Computed values

With r²SCAN+U shifted to the HSE06 gap, we obtain for ZnMnF6 in R-3 a refractive index at 589 nm (across c) of 1.72 and a refractive index at 589 nm (along c) of 1.73.

With r²SCAN+rVV10 shifted to the HSE06 gap, we obtain for C14H26N4O8S in P1 a refractive index at 589 nm (at 38° from c) of 1.56, a refractive index at 589 nm (at 15° from a) of 1.60 and a refractive index at 589 nm (at 26° from b) of 1.61.

Calculations on Zr(Se2O5)(SeO4) in Cc with r²SCAN shifted to the HSE06 gap yield a refractive index at 589 nm (at 4° from c) of 1.84, a refractive index at 589 nm (nearly perpendicular to the bc plane) of 1.89 and a refractive index at 589 nm (along b) of 1.89.

With r²SCAN+rVV10 shifted to the HSE06 gap, we obtain for RaEuBr4 in C2/c a refractive index at 589 nm (along b) of 1.81, a refractive index at 589 nm (nearly perpendicular to the bc plane) of 1.82 and a refractive index at 589 nm (at 3° from c) of 1.98.

Calculations on K2Mg3GeAs4 in C222 with r²SCAN+rVV10 shifted to the HSE06 gap yield a refractive index at 589 nm (along a) of 2.84, a refractive index at 589 nm (along b) of 2.59 and a refractive index at 589 nm (along c) of 2.82.

With r²SCAN+rVV10 shifted to the HSE06 gap, we obtain for VHTeSe in R3m a refractive index at 589 nm (across c) of 5.72 and a refractive index at 589 nm (along c) of 3.91.

With r²SCAN+rVV10 shifted to the HSE06 gap, we obtain for Rb2ThSnTe4 in P2/m a refractive index at 589 nm (nearly perpendicular to the ab plane) of 2.80, a refractive index at 589 nm (along b) of 3.64 and a refractive index at 589 nm (at 3° from a) of 3.90.

With r²SCAN+U shifted to the HSE06 gap, we obtain for Sr7CaMn3Ti5O24 in Cm a refractive index at 589 nm (along c) of 2.44, a refractive index at 589 nm (along b) of 2.52 and a refractive index at 589 nm (along a) of 2.53.

With r²SCAN shifted to the HSE06 gap, we obtain for Ce2O2Se (cerium oxyselenide) in P-3m1 a refractive index at 589 nm (across c) of 2.44 and a refractive index at 589 nm (along c) of 2.36.

Calculations on KZnSbS3 in P21/m with r²SCAN+rVV10 shifted to the HSE06 gap yield a refractive index at 589 nm (at 17° from c) of 2.31, a refractive index at 589 nm (at 26° from a) of 2.77 and a refractive index at 589 nm (along b) of 2.87.

With r²SCAN+rVV10 shifted to the HSE06 gap, we obtain for AgAuAl2Te4 in I-4 a refractive index at 589 nm (across c) of 3.40 and a refractive index at 589 nm (along c) of 3.32.

Calculations on Ce4NpO10 in I4/mmm with r²SCAN shifted to the HSE06 gap yield a refractive index at 589 nm (across c) of 2.65 and a refractive index at 589 nm (along c) of 2.87.

With r²SCAN+rVV10 shifted to the HSE06 gap, we obtain for Gd4Te3Se4 in C2/m a refractive index at 589 nm (along b) of 3.06, a refractive index at 589 nm (at 53° from c) of 3.11 and a refractive index at 589 nm (at 37° from a) of 3.43.

Calculations on Cs2CuPuI6 in C2/m with r²SCAN+rVV10 shifted to the HSE06 gap yield a refractive index at 589 nm (nearly perpendicular to the bc plane) of 1.99, a refractive index at 589 nm (along b) of 2.00 and a refractive index at 589 nm (at 6° from c) of 2.08.

Calculations on CsBiMgI6 in P312 with r²SCAN+rVV10 shifted to the HSE06 gap yield a refractive index at 589 nm (across c) of 2.25 and a refractive index at 589 nm (along c) of 2.16.

With r²SCAN+rVV10 shifted to the HSE06 gap, we obtain for AlNbCl8 in Cmcm a refractive index at 589 nm (along a) of 1.99, a refractive index at 589 nm (along b) of 1.93 and a refractive index at 589 nm (along c) of 2.07.

Calculations on BiO(IO3) (bismuth oxide iodate) in Pca21 with r²SCAN+rVV10 shifted to the HSE06 gap yield a refractive index at 589 nm (along a) of 2.40, a refractive index at 589 nm (along b) of 2.30 and a refractive index at 589 nm (along c) of 2.39.

Calculations on AlTa4Te6Se2 in Imm2 with r²SCAN+rVV10 shifted to the HSE06 gap yield a refractive index at 589 nm (along a) of 3.36, a refractive index at 589 nm (along b) of 2.76 and a refractive index at 589 nm (along c) of 3.47.

Calculations on Se (selenium) in C2221 with r²SCAN+rVV10 shifted to the HSE06 gap yield a refractive index at 589 nm (along a) of 3.55, a refractive index at 589 nm (along b) of 3.04 and a refractive index at 589 nm (along c) of 3.73. Experiment gives Se (trigonal, P3121) a refractive index of 3 (single crystal, at 589 nm, in the basal plane) and a refractive index of 3.573 (single crystal, at 1150 nm, along c, 296 K).

With r²SCAN+U shifted to the HSE06 gap, we obtain for Rb2CeCoO4 in I-4 a refractive index at 589 nm (across c) of 1.99 and a refractive index at 589 nm (along c) of 1.94.

With r²SCAN+rVV10 shifted to the HSE06 gap, we obtain for C16H30Al2N2O2 in P-1 a refractive index at 589 nm (at 49° from c) of 1.58, a refractive index at 589 nm (nearly perpendicular to the ac plane) of 1.71 and a refractive index at 589 nm (at 39° from a) of 1.88.

Calculations on HgC4N2H4Br2 in Imma with r²SCAN+rVV10 shifted to the HSE06 gap yield a refractive index at 589 nm (along a) of 2.15, a refractive index at 589 nm (along b) of 1.90 and a refractive index at 589 nm (along c) of 2.03.

Calculations on C9H7BN10 in P-1 with r²SCAN+rVV10 shifted to the HSE06 gap yield a refractive index at 589 nm (at 25° from a) of 1.87, a refractive index at 589 nm (at 19° from b) of 1.93 and a refractive index at 589 nm (at 31° from c) of 2.06.

With r²SCAN shifted to the HSE06 gap, we obtain for InGaS3 in P61 a refractive index at 589 nm (across c) of 2.47 and a refractive index at 589 nm (along c) of 2.45.

With r²SCAN+U shifted to the HSE06 gap, we obtain for Ca3Fe3(AsO4)4 in P21/c a refractive index at 589 nm (at 13° from a) of 1.79, a refractive index at 589 nm (along b) of 1.80 and a refractive index at 589 nm (at 13° from c) of 1.81.

With r²SCAN+U+rVV10 shifted to the HSE06 gap, we obtain for CsRbFeBr4 in P-1 a refractive index at 589 nm (at 40° from b) of 1.76, a refractive index at 589 nm (at 49° from a) of 1.76 and a refractive index at 589 nm (at 47° from a) of 1.77.

Calculations on BaIrF6 in R-3m with r²SCAN shifted to the HSE06 gap yield a refractive index at 589 nm (across c) of 1.75 and a refractive index at 589 nm (along c) of 1.77.

With r²SCAN+rVV10 shifted to the HSE06 gap, we obtain for Cu2CdSiTe2Se2 in Fmm2 a refractive index at 589 nm (along a) of 3.26, a refractive index at 589 nm (along b) of 3.27 and a refractive index at 589 nm (along c) of 3.41.

With r²SCAN+rVV10 shifted to the HSE06 gap, we obtain for C4H5CoN9 in P21/c a refractive index at 589 nm (at 21° from c) of 1.87, a refractive index at 589 nm (along b) of 1.94 and a refractive index at 589 nm (at 18° from a) of 2.14.

Calculations on Sr2CuAgAs2 in P-6m2 with r²SCAN shifted to the HSE06 gap yield a refractive index at 589 nm (across c) of 4.02 and a refractive index at 589 nm (along c) of 3.54.

With r²SCAN+rVV10 shifted to the HSE06 gap, we obtain for LiAgYCl5 in C2/c a refractive index at 589 nm (at 23° from c) of 1.77, a refractive index at 589 nm (along b) of 1.80 and a refractive index at 589 nm (at 43° from a) of 1.82.

Calculations on Li3NiCo2O6 in C2/m with r²SCAN+U shifted to the HSE06 gap yield a refractive index at 589 nm (at 23° from a) of 2.17, a refractive index at 589 nm (at 37° from c) of 2.70 and a refractive index at 589 nm (along b) of 2.79.